Computed values

At the DFT (LDA) level, rutile (TiO₂) (biaxially strained by +3% in the (001) plane) shows a hole effective mass mh* harmonically averaged over directions of 1.820 m_0. In experiments on unstrained TiO2 (anatase, I41/amd), the hole mass is 0.8 m_e (298 K).
At the r2SCAN+D3(BJ) level, K2Hg3Si2S8 in C2 shows a hole effective mass mh* harmonically averaged over directions of 0.735 m_0.
At the DFT-r2SCAN level, Cu₂InAlO₄ in No. 12 (remark: doubtful) shows a hole effective mass mh* harmonically averaged over directions of 2.940 m_0.
According to DFT (LDA), ordered In₀.₅Al₀.₅P in No. 160 (uniaxial ε_[112̄0] = +2.4%, ε⊥ = 0) has a hole effective mass mh* harmonically averaged over directions of 0.241 m_0, a strain-induced change in total energy of 5.405 meV/atom and a uniaxial stress (+ tensile, − compressive) of 3.178 GPa.